Formula; Case; Functional; Result
first transition state in the aqueous cleavage of the Si-O bond of Si(CH3)(OH)2-OSi(OH)3 (a cluster model of a low-k organosilicate) by water; "3 further explicit waters, in pure water, associative path; at this point: Si-O forms and 2 H transfers"; ωB97M-V/SMD//B3LYP-D4; "Si-O Wiberg bond order (bond to the leaving group) 0.64; intrinsic atomic orbital charge on the central Si 1.78 e; intrinsic atomic orbital charge on the leaving O -1.02 e; Si-O Wiberg bond order (forming bond) 0.50"
second intermediate in the aqueous cleavage of the Si-O bond of Si(OSiH3)F2-OSiH3 (a cluster model of SiO2) by NH2OH (by its O); "3 further explicit waters, etchant at 1 mol/L, associative path; at this point: adduct"; ωB97M-V/SMD//B3LYP-D4; "Si-O Wiberg bond order (bond to the leaving group) 0.55; intrinsic atomic orbital charge on the central Si 1.89 e; intrinsic atomic orbital charge on the leaving O -1.01 e"
third intermediate in the aqueous cleavage of the Si-O bond of SiF3-OSO2OH (a cluster model of SiO2 in sulfuric acid) by water (helped by H3PO4); "3 further explicit waters, etchant at 1 mol/L, associative path; at this point: adduct"; ωB97M-V/SMD//B3LYP-D4; "Si-O Wiberg bond order (bond to the leaving group) 0.42; intrinsic atomic orbital charge on the central Si 1.95 e; intrinsic atomic orbital charge on the leaving O -0.93 e"
first transition state in the aqueous cleavage of the Si-O bond of Si(CH3)2(OSi(CH3)3)-OSi(CH3)3 by OH⁻; "3 further explicit waters, etchant at 1 mol/L, associative path; at this point: Si-O forms"; ωB97M-V/SMD//B3LYP-D4; "Si-O Wiberg bond order (bond to the leaving group) 0.61; intrinsic atomic orbital charge on the central Si 1.64 e; intrinsic atomic orbital charge on the leaving O -1.02 e; Si-O Wiberg bond order (forming bond) 0.25"
the first transition state in the aqueous cleavage of the Si-O bond of Si(NHSiH3)2(OH)-OSiH3 (a cluster model of silicon oxynitride) by acid hydrolysis with H3O⁺; "3 further explicit waters, etchant at 1 mol/L, associative path; at this point: Si-O forms"; ωB97M-V/SMD//B3LYP-D4; "Si-O Wiberg bond order (bond to the leaving group) 0.65; intrinsic atomic orbital charge on the central Si 1.83 e; intrinsic atomic orbital charge on the leaving O -1.01 e; Si-O Wiberg bond order (forming bond) 0.21"
third transition state in the aqueous cleavage of the Si-O bond of Si(OH)2F-OSi(OH)3 (a cluster model of SiO2) by NH2OH (by its O); "3 further explicit waters, etchant at 1 mol/L, associative path; at this point: Si-O breaks"; ωB97M-V/SMD//B3LYP-D4; "Si-O Wiberg bond order (bond to the leaving group) 0.22; intrinsic atomic orbital charge on the central Si 1.95 e; intrinsic atomic orbital charge on the leaving O -0.88 e"
aqueous SiF2-O in the ring SiF2O(SiH2O); before any attack on the bond shown by the dash; ωB97M-V/SMD//B3LYP-D4; "Si-O Wiberg bond order (bond to the leaving group) 0.72; intrinsic atomic orbital charge on the central Si 2.08 e; intrinsic atomic orbital charge on the leaving O -1.04 e; HOMO energy -11.884 eV; LUMO energy (may be a diffuse state) 0.687 eV"
second intermediate in the aqueous cleavage of the Si-O bond of SiH2(OH)-OSiH3 (a cluster model of hydrogen silsesquioxane) by HF with H3O⁺; "3 further explicit waters, etchant at 1 mol/L, its parts already together, associative path; at this point: adduct"; ωB97M-V/SMD//B3LYP-D4; "Si-O Wiberg bond order (bond to the leaving group) 0.46; intrinsic atomic orbital charge on the central Si 1.41 e; intrinsic atomic orbital charge on the leaving O -0.97 e; Si-F Wiberg bond order (new bond) 0.47"
second transition state in the aqueous cleavage of the Si-O bond of Si(NH2)3-OSiH3 (a cluster model of silicon oxynitride) by OH⁻; "3 further explicit waters, etchant at 1 mol/L, associative path; at this point: Si-O breaks"; ωB97M-V/SMD//B3LYP-D4; "Si-O Wiberg bond order (bond to the leaving group) 0.16; intrinsic atomic orbital charge on the central Si 1.77 e; intrinsic atomic orbital charge on the leaving O -1.09 e"
the first transition state in the aqueous cleavage of the Si-O bond of Si(CH3)(OH)2-OH (a cluster model of a low-k organosilicate) by H3PO4; "3 further explicit waters, etchant at 1 mol/L, associative path; at this point: Si-O forms and H transfer"; ωB97M-V/SMD//B3LYP-D4; "Si-O Wiberg bond order (bond to the leaving group) 0.71; intrinsic atomic orbital charge on the central Si 1.78 e; intrinsic atomic orbital charge on the leaving O -0.89 e; Si-O Wiberg bond order (forming bond) 0.38"
second intermediate in the cleavage of the Si–O bond of the SiO₂ cluster model Si(OSiH₃)(OH)₂-OSiH₃ by HF₂⁻ in aqueous solution; "3 further explicit waters, etchant at 1 mol/L, associative path; at this point: adduct"; ωB97M-V/SMD//B3LYP-D4; "Si-O Wiberg bond order (bond to the leaving group) 0.32; intrinsic atomic orbital charge on the central Si 1.92 e; intrinsic atomic orbital charge on the leaving O -0.87 e; Si-F Wiberg bond order (new bond) 0.51"
first TS in the aqueous-phase, NH₃-promoted hydrolysis of the Si-O bond of SiO₂ modeled as the cluster Si(OSiH₃)(OH)₂-OSiH₃; "3 further explicit waters, etchant at 1 mol/L, associative path; at this point: Si-O forms and H transfer"; ωB97M-V/SMD//B3LYP-D4; "Si-O Wiberg bond order (bond to the leaving group) 0.65; intrinsic atomic orbital charge on the central Si 1.85 e; intrinsic atomic orbital charge on the leaving O -1.03 e; Si-O Wiberg bond order (forming bond) 0.40"
third transition state in the aqueous cleavage of the Si-O bond of SiF3-OGe(OH)3 (a cluster model of SiGe's oxide) by water (helped by H3PO4); "3 further explicit waters, etchant at 1 mol/L, associative path; at this point: Si-O breaks and H transfer"; ωB97M-V/SMD//B3LYP-D4; "Si-O Wiberg bond order (bond to the leaving group) 0.71; intrinsic atomic orbital charge on the central Si 2.02 e; intrinsic atomic orbital charge on the leaving O -0.98 e"
intermediate in the aqueous cleavage of the Si-O bond of Si(OH)3-OPO(OH)2 (a cluster model of phosphosilicate glass) by H3PO4; "3 further explicit waters, etchant at 1 mol/L, associative path; at this point: adduct"; ωB97M-V/SMD//B3LYP-D4; "Si-O Wiberg bond order (bond to the leaving group) 0.59; intrinsic atomic orbital charge on the central Si 1.89 e; intrinsic atomic orbital charge on the leaving O -0.98 e"
intermediate in the aqueous cleavage of the Si-O bond of SiF2-O in the ring SiF2O(SiH2O)4 (a cluster model of SiO2) by HF; "3 further explicit waters, etchant at 1 mol/L, associative path; at this point: adduct"; ωB97M-V/SMD//B3LYP-D4; "Si-O Wiberg bond order (bond to the leaving group) 0.67; intrinsic atomic orbital charge on the central Si 1.99 e; intrinsic atomic orbital charge on the leaving O -1.01 e"
the first transition state in the aqueous cleavage of the Si-O bond of SiF2-O in the ring SiF2O(SiH2O)2 (a cluster model of strained SiO2) by water; "3 further explicit waters, in pure water, associative path; at this point: Si-O forms"; ωB97M-V/SMD//B3LYP-D4; "Si-O Wiberg bond order (bond to the leaving group) 0.70; intrinsic atomic orbital charge on the central Si 2.01 e; intrinsic atomic orbital charge on the leaving O -1.01 e; Si-O Wiberg bond order (forming bond) 0.22"
second intermediate in the cleavage of the Si–O bond of the SiO₂ cluster model SiF₃-OSiF₃ by HF₂⁻ in aqueous solution; "3 further explicit waters, etchant at 1 mol/L, associative path; at this point: adduct"; ωB97M-V/SMD//B3LYP-D4; "Si-O Wiberg bond order (bond to the leaving group) 0.52; intrinsic atomic orbital charge on the central Si 1.99 e; intrinsic atomic orbital charge on the leaving O -1.04 e"
second intermediate in the cleavage of the Si–O bond of the SiO₂ cluster model Si(OH)₂F-OSi(OH)₃ by H₂F₃⁻ in aqueous solution; "3 further explicit waters, etchant at 1 mol/L, associative path; at this point: adduct"; ωB97M-V/SMD//B3LYP-D4; "Si-O Wiberg bond order (bond to the leaving group) 0.36; intrinsic atomic orbital charge on the central Si 1.98 e; intrinsic atomic orbital charge on the leaving O -0.88 e"
TS1 structure on the aqueous-phase pathway for Si–O scission of Si(OH)₃-OSi(OH)₃ (a molecular model of SiO₂) by the OH⁻ anion; "4 further explicit waters, etchant at 1 mol/L, associative path; at this point: Si-O forms and 2 H transfers"; ωB97M-V/SMD//B3LYP-D4; "Si-O Wiberg bond order (bond to the leaving group) 0.69; intrinsic atomic orbital charge on the central Si 1.89 e; intrinsic atomic orbital charge on the leaving O -1.02 e; Si-O Wiberg bond order (forming bond) 0.29"
the third transition state in the aqueous cleavage of the Si-O bond of Si(OSiH3)2(OH)-OSiH3 (a cluster model of SiO2) by HF with H3O⁺; "3 further explicit waters, etchant at 1 mol/L, its parts already together, associative path; at this point: Si-O breaks"; ωB97M-V/SMD//B3LYP-D4; "Si-O Wiberg bond order (bond to the leaving group) 0.21; intrinsic atomic orbital charge on the central Si 1.96 e; intrinsic atomic orbital charge on the leaving O -0.85 e"
fourth transition state in the aqueous cleavage of the Si-O bond of Si(OH)2-O in the ring Si(OH)2O(SiH2O)4 (a cluster model of SiO2) by HF with H3O⁺; "3 further explicit waters, etchant at 1 mol/L, its parts already together, associative path; at this point: Si-O breaks"; ωB97M-V/SMD//B3LYP-D4; "Si-O Wiberg bond order (bond to the leaving group) 0.23; intrinsic atomic orbital charge on the central Si 1.95 e; intrinsic atomic orbital charge on the leaving O -0.87 e"
the first transition state in the aqueous cleavage of the Si-O bond of Si(CH=CH2)(OH)2-OSiH3 (a cluster model of a low-k film or a silane's monolayer) by H3PO4; "3 further explicit waters, etchant at 1 mol/L, associative path; at this point: Si-O forms"; ωB97M-V/SMD//B3LYP-D4; "Si-O Wiberg bond order (bond to the leaving group) 0.62; intrinsic atomic orbital charge on the central Si 1.77 e; intrinsic atomic orbital charge on the leaving O -1.03 e; Si-O Wiberg bond order (forming bond) 0.29"
the first transition state in the aqueous cleavage of the Si-O bond of Si(OSiH3)2(NH2)-OSiH3 (a cluster model of silicon oxynitride) by water (helped by H3PO4); "3 further explicit waters, etchant at 1 mol/L, associative path; at this point: Si-O forms"; ωB97M-V/SMD//B3LYP-D4; "Si-O Wiberg bond order (bond to the leaving group) 0.75; intrinsic atomic orbital charge on the central Si 1.89 e; intrinsic atomic orbital charge on the leaving O -1.00 e; Si-O Wiberg bond order (forming bond) 0.22"
second intermediate in the aqueous cleavage of the Si-O bond of SiF2-O in the ring SiF2O(SiH2O)2 (a cluster model of strained SiO2) by acid hydrolysis with H3O⁺; "3 further explicit waters, etchant at 1 mol/L, associative path; at this point: adduct"; ωB97M-V/SMD//B3LYP-D4; "Si-O Wiberg bond order (bond to the leaving group) 0.31; intrinsic atomic orbital charge on the central Si 2.00 e; intrinsic atomic orbital charge on the leaving O -0.85 e"